We ran DFT-PBEsol on Ti3PtSi4 (Pm) and found that its density of states within about 0.4 eV of the Fermi energy is 0.619 states/eV per atom.
We ran SG4 on tungsten incorporated on the calcium sublattice (W(Ca)) in tetragonal Y2MgCa (P4mm) (1 in 8) and found that its density of states within about 0.4 eV of the Fermi energy is 1.212 states/eV per atom.
We ran DFT-HSE06 on lithium incorporated on the copper sublattice (Li(Cu)) (site 1 of 2) in tetragonal ZnCu6Ni (P4/mmm) (1 in 24) and found that its density of states within about 0.4 eV of the Fermi energy is 0.258 states/eV per atom.
We ran mBEEF on a neutral Ge vacancy in SrRhIrGe2 (I-4m2) (25-atom cell) and found that its density of states within about 0.4 eV of the Fermi energy is 0.381 states/eV per atom.
We ran DFT-r2SCAN on orthorhombic GaCaSrSi (Amm2) and found that its density of states within about 0.4 eV of the Fermi energy is 0.355 states/eV per atom.
When Li substituting for Zn in Ti2ZnN (P63/mmc) (1 in 8) is calculated with DFT-PBEsol, the density of states within about 0.4 eV of the Fermi energy is 0.591 states/eV per atom.
When neutral gallium on the aluminum site (Ga(Al)) in tetragonal AlGaCu2Pd2Zr2 (P-4m2) (32-atom cell) is calculated with DFT-HSE06, the density of states within about 0.4 eV of the Fermi energy is 0.301 states/eV per atom.
We ran HSE12 on a neutral Ba vacancy in BaAuZn2Ge (I4mm) (25-atom cell) and found that its density of states within about 0.4 eV of the Fermi energy is 0.305 states/eV per atom.
We ran DFT-r2SCAN on iridium incorporated on the cobalt sublattice (Ir(Co)) in cubic AuCo4Zr (F-43m) (1 in 16) and found that its density of states within about 0.4 eV of the Fermi energy is 0.902 states/eV per atom, its near-E_F spin polarization is -53.59 % and its highest spin magnetic moment among all atomic sites is 1.813 μ_B.
We ran WC on neutral yttrium on the tungsten site (Y(W)) in orthorhombic WY3O7 (C2221) (44-atom cell) and found that its density of states within about 0.4 eV of the Fermi energy is 0.180 states/eV per atom.
When a neutral strontium self-interstitial (Sr(i)) in tetragonal Al7AuSr2 (P4mm) (40-atom cell) is calculated with r²SCAN+SOC, the density of states within about 0.4 eV of the Fermi energy is 0.279 states/eV per atom.
We ran r²SCAN+D3(BJ) on a neutral Sn-on-Mg antisite (next to 3 Mg, 1 Sn and 12 Zn) in Mg3Zn8Sn (P3m1) (36-atom cell) and found that its density of states within about 0.4 eV of the Fermi energy is 0.276 states/eV per atom.
When CaF2-type platinum dialuminide is calculated with DFT-r2SCAN, the density of states within about 0.4 eV of the Fermi energy is 0.378 states/eV per atom.
When gallium incorporated on the silicon sublattice (Ga(Si)) in cubic iron monosilicide (Pm-3m) (1 in 16) is calculated with SG4, the density of states within about 0.4 eV of the Fermi energy is 0.275 states/eV per atom.
We ran DFT-HSE06 on CaMgIn (Pnma) and found that its density of states within about 0.4 eV of the Fermi energy is 0.500 states/eV per atom.
We ran HISS on rhenium incorporated on the vanadium sublattice (Re(V)) in D022 vanadium trialuminide (I4/mmm) (1 in 9) and found that its density of states within about 0.4 eV of the Fermi energy is 0.150 states/eV per atom.